Calculated properties

HfIn2 (I41/amd, No. 141) | r2SCAN meta-GGA | heat of formation -0.22 eV atom⁻¹
Y3Ir2In4 (P-6, No. 174), neutral vacancy on the Y sublattice (VY), 27-atom cell, chemical potentials of the pure elements | HSE06 hybrid DFT (remark: doubtful: it includes the strain energy of another functional's geometry) | formation energy E_f 3.87 eV